DFT results

Calculations on the band of the O-H stretch of hydrogen-bonded OH bonded to Si (one mode per cell) at the reacting site after the step O-H* + (O)2Hf(C5H5)(NMe2)* → (O)3Hf(C5H5)* + HNMe2 (earlier: HfCp(NMe2)3 binds at O-H and loses NMe2 as HNMe2, then the grafted group loses NMe2 as HNMe2 to another O-H) on a-SiO<sub>2</sub> with 4.1 surface OH sites per nm² (in-plane cell area of 1.5 nm²) with DFT-PBEsol (remark: not checked against measurements; one small patch, and a learned potential made the glass; the product may have lower forms) yield an integrated IR absorption intensity per cell, polarised along the surface normal of 0.0 km/mol.